Ba8Fe8O21 [P1] | r2SCAN+U | elastic constant C24 16.9 GPa | elastic constant C25 -0.3 GPa | elastic constant C26 5.5 GPa | elastic constant C34 2.3 GPa | elastic constant C35 -5.4 GPa | elastic constant C36 -2.6 GPa
AgBr6KSc [C2] | r2SCAN+rVV10 | distance between the nearest scandium and bromine atoms 2.56 Å | distance between the nearest silver and bromine atoms 2.61 Å | distance between the nearest potassium and bromine atoms 3.22 Å
Ti6Rh5Zn [C2/m] | DFT-r2SCAN | electronic density of states at the Fermi level N(EF) 0.67 per eV per atom
AlCoRhY2 [Imm2] | DFT-r2SCAN | elastic constant C44 14.0 GPa | elastic constant C55 49.4 GPa | elastic constant C66 30.5 GPa
Ni14RhZn [Amm2] | DFT-r2SCAN | cell volume per atom 10.9 Å^3/atom
Ba3IrO6Sr [R-3c] | DFT-r2SCAN | average Bader volume of Ba 23.6 Å^3 | average Bader volume of Sr 16.8 Å^3 | average Bader volume of Ir 12.2 Å^3 | average Bader volume of O 14.1 Å^3
Co2Ni2Ir [C2/m] | DFT-r2SCAN | 3d-projected local density of states at the Fermi level per eV per cobalt atom 0.95 | 3d-projected local density of states at the Fermi level per eV per nickel atom 0.64 | 5d-projected local density of states at the Fermi level per eV per iridium atom 0.48
Mn2Se4Ti [Cm] | DFT-r2SCAN | average Bader volume of Mn 11.9 Å^3 | average Bader volume of Ti 10.0 Å^3 | average Bader volume of Se 28.5 Å^3
Ca2GaN [Cmcm] | DFT-r2SCAN | elastic constant C11 107 GPa | elastic constant C12 21.5 GPa | elastic constant C13 25.3 GPa | elastic constant C22 73.0 GPa | elastic constant C23 36.2 GPa | elastic constant C33 129 GPa
BiSY2 [R-3m] | r2SCAN+rVV10 | cell volume per atom 25.7 Å^3/atom
Ag8SrZn4 [I4/mmm] | DFT-r2SCAN | absolute value of eQV_zz/h at the zinc nucleus 6.38 MHz | highest Zn NQR frequency 1.80 MHz
NbPt2 [Immm] | DFT-r2SCAN | 4d-projected local density of states at the Fermi level per eV per niobium atom 0.80 | 5d-projected local density of states at the Fermi level per eV per platinum atom 0.28